crystal; symmetry; system; method; remark; result
intermetallic Na2CdPb; No. 216; Sn_Cd, 1 of 8 replaced; DFT-PBE; -; average DOS within approximately ±0.4 eV of the Fermi level 0.269 states/eV per atom
NaLiVBiO6; R3; -; DFT-PBEsol; doubtful; conduction-band effective mass 0.60 m₀